{"compound": "WSrBa₂O₆", "space_group": "Fm3̄m", "system": "lattice parameters set to Ba₂CaWO₆ values", "method": "GW (G₀W₀@PBEsol)", "calculated smallest direct gap [eV]": 4.570}
{"compound": "Ca4Ni", "space_group": "Pm-3m", "method": "GGA-PBEsol", "density of states within about 0.2 eV of the Fermi level [states/eV per atom]": 0.692, "shear modulus (Hill average) [GPa]": 15.69, "Young's modulus (Hill average) [GPa]": 39.27, "elastic constant C11 [GPa]": 50.58, "elastic constant C12 [GPa]": 14.25, "elastic constant C44 [GPa]": 14.22}
{"compound": "L10 CuAu", "system": "+1% uniaxial deformation along [110]", "method": "EAM (force field)", "lowest optical phonon at the zone centre (negative if imaginary) [cm⁻¹]": 139.4}
{"compound": "AlAuScLi", "space_group": "F4̄3m", "method": "HSE06 hybrid DFT", "mean electron mass [m_e]": 0.66}
{"compound": "YSbO3", "space_group": "R3m", "system": "at 1.5 GPa", "method": "HSE06 hybrid DFT", "calculated smallest direct gap [eV]": 4.869}
{"compound": "Li2InBS4", "space_group": "I-4", "method": "rMGGAC", "calculated smallest direct gap [eV]": 3.967}
{"compound": "Mo₂BaK₂O₈", "space_group": "R3̄m", "system": "-1% uniaxial deformation along [11̄00]", "method": "r²SCAN+D3(BJ)-ATM", "mean electronic relative permittivity": 2.948, "long-wavelength refractive index (mean over directions)": 1.717}
{"compound": "TiTaGe", "space_group": "P6̄2m", "method": "r2SCAN meta-GGA", "remark": "doubtful", "resistivity from phonons at 300 K (in the basal plane) [μΩ cm]": 115.8, "resistivity from phonons at 300 K (along c) [μΩ cm]": 186.3, "electron-phonon coupling constant λ": 0.440, "electrons' mean free path at 300 K [nm]": 2.362}